First-principles data

an MFM capacitor at 0 V (ferroelectric: Pca21 Hf0.5Zr0.5O2 (111), both electrodes: Ir (111)) (10 cation layers, ordered alloy, fcc Ir strained to match the film, abrupt interfaces, single domain, polarization referenced to cubic fluorite, layers numbered along the polarization direction) was studied in r2SCAN+rVV10 (remark: not checked against measurements), where its cation ⟨q_Bader⟩ in cation layer 1 equals 2.60 e, its cation ⟨q_Bader⟩ in cation layer 2 equals 2.67 e, its cation ⟨q_Bader⟩ in cation layer 3 equals 2.67 e, its cation ⟨q_Bader⟩ in cation layer 4 equals 2.67 e, its cation ⟨q_Bader⟩ in cation layer 5 equals 2.67 e and its cation ⟨q_Bader⟩ in cation layer 6 equals 2.67 e.